| Crystal | Symmetry | System | Theory | Remark | Result |
|---|---|---|---|---|---|
| monoclinic HfO2 | P21/c | Hg(Hf) center, charge -3, spin 1/2, about C1 symmetry, nucleus: O with 2 Hf at 1.93 to 2.01 Å and 1 Hg at 2.28 Å, 2.28 Å from the atom with the most spin | r2SCAN on HSE06 geometries | this charge is never the stable one | e²qQ/h for ¹⁷O -0.53 MHz; integrated spin magnetization in the atom's Voronoi volume 0.058 electrons |
| β-Ga2O3 | - | Ag(Ga) center, charge +1, spin 1/2, on the Ga site with 6 O at a mean 2.00 Å, about C1 symmetry, nucleus: O with 3 Ga at 1.87 to 2.04 Å and 1 Ag at 2.22 Å, 4.36 Å from the atom with the most spin | r2SCAN on HSE06 geometries | - | e²qQ/h for ¹⁷O -1.81 MHz; integrated spin magnetization in the atom's Voronoi volume 0.181 electrons |
| quartz-type GeO2 | - | F(O)-F(O) associate, charge +1, spin 1/2, about C1 symmetry, nucleus: O with 2 Ge at 1.74 to 1.76 Å, 3.07 Å from the atom with the most spin | r2SCAN on HSE06 geometries | this charge is never the stable one | e²qQ/h for ¹⁷O -7.17 MHz; integrated spin magnetization in the atom's Voronoi volume 0.028 electrons |
| rutile TiO2 | P42/mnm | Ir(Ti) center, charge +3, spin 1, about D2h symmetry, nucleus: O with 3 Ti at 1.94 to 2.00 Å, 4.56 Å from the atom with the most spin, mean of 8 alike | PBEsol on HSE06 geometries | the ground state is unsure; the sign means little, as η is near 1 | e²qQ/h for ¹⁷O -1.00 MHz |
| alpha-Al2O3 | R-3c | Mn on Al's site, charge +1, spin 3/2, about C3 symmetry, nucleus: O with 1 Mn at 1.87 Å and 3 Al at 1.88 to 2.02 Å, 1.87 Å from the atom with the most spin, mean of 3 alike | r2SCAN on HSE06 geometries | - | e²qQ/h for ¹⁷O -3.84 MHz; integrated spin magnetization in the atom's Voronoi volume 0.044 electrons |
| zircon-type HfSiO4 | - | V(O)-Ti(Hf) associate, charge -1, spin 1/2, about Cs symmetry, nucleus: O with 1 Si at 1.64 Å, 1 Hf at 2.09 Å and 1 Ti at 2.21 Å, 2.21 Å from the atom with the most spin | HSE06 | the sign means little, as η is near 1 | e²qQ/h for ¹⁷O -3.34 MHz; η_EFG 0.94 |
| monoclinic ZrO2 | P21/c | Nb on Zr's site next to Y on Zr's site, charge +1, spin 1/2, about C1 symmetry, nucleus: O with 3 Zr at 2.07 to 2.19 Å, 2.68 Å from the atom with the most spin | r2SCAN on HSE06 geometries | - | e²qQ/h for ¹⁷O 1.15 MHz; integrated spin magnetization in the atom's Voronoi volume 0.086 electrons |
| B4 ZnO | - | In(Zn)-Ag(Zn) associate, charge +1, spin 1/2, about C1 symmetry, nucleus: O with 4 Zn at 1.97 to 2.01 Å, 3.06 Å from the atom with the most spin | r2SCAN on HSE06 geometries | - | e²qQ/h for ¹⁷O 0.67 MHz; integrated spin magnetization in the atom's Voronoi volume 0.015 electrons |